DFT results

- As dangling bond (back-bonded to two Ga and one In) with added Cl near the Al2O3/In0.5Ga0.5As(110) interface, depth 0.6 Å in In0.5Ga0.5As from interface 1, upper In0.5Ga0.5As(110)/Al2O3 interface: TASK (remark: one site in one model; shallow levels aren't counted; a lower structure may be missing; the passivant doesn't stay bonded at the defect; the defect moves or rebonds away from this site; its depth differs with its charge) stable charge with the Fermi level at the VBM of In0.5Ga0.5As -1 e, stable charge with the Fermi level at the CBM of In0.5Ga0.5As -2 e
- Ag solute at the bcc Mo Σ7 (321)[-111] STGB, with 1.08 solute atoms per square nanometre: RPBE (remark: the same calculation in r2SCAN missed its lab check) segregation energy from its most stable site in bulk Mo (negative if bound) (most stable site) -0.84 eV
- gaseous BMe2(NC4H8), name: dimethyl(pyrrolidino)borane: ωB97M-V//ωB97X-D3(BJ) change in the cation's energy on relaxing from the neutral's geometry -0.41 eV
- protolytic elimination of HCl from MoOCl4 + CH3CH2OH to form MoO(CH3CH2O)Cl3 in the gas phase: r²SCAN-D4//ωB97X-D3(BJ) (remark: the same calculation in ωB97M-V missed its lab check on activation energies) activation enthalpy at 298 K (from separated reactants, singlet path) -15.2 kJ/mol
- ordered Hf0.5Zr0.5O2 (P-1), interstitial Pd (Pd_i), alloy with ordered site occupancies: r²SCAN with HSE06 band edges (remark: a lower state may be missing; a charge may not be stable; the carriers may be the host's own) lowest stable charge -3 e
- wurtzite AlN (P63mc), vanadium (V, which isn't a vacancy) on Al's site, net spin 1 μB at charge +1 and 2 μB at charge 0: DD-r²SCAN mass-weighted displacement ΔQ between the charge states (+1/0) 0.90 amu^½ Å, largest displacement of an atom between the charge states (+1/0) 0.10 Å
- an O vacancy with added F near the interface of monoclinic HfO2(001) on amorphous SiO2, 0.2 Å into the monoclinic HfO2 from interface 1: r2SCAN meta-GGA (remark: one site in one model; shallow levels aren't counted; the defect moves or rebonds away from this site; includes a wider rearrangement of the stack; its depth differs with its charge) stable charge with the Fermi level at the VBM of monoclinic HfO2 1 e, stable charge with the Fermi level at the CBM of monoclinic HfO2 -1 e
- Cu substituted on the Al sublattice at the Al-terminated θ-CuAl2(001) ‖ TiN(001) coincidence interface, lowest-energy position, area per antisite 0.72 nm², commensurate at 1:4 surface cells, twist angle of 0°, in-plane strains of 0.3% and 0.3% in TiN: r2SCAN meta-GGA (remark: an idealized interface, with no sites tried inside the TiN) Hirshfeld magnetic moment of the Cu antisite atom 0.00 μB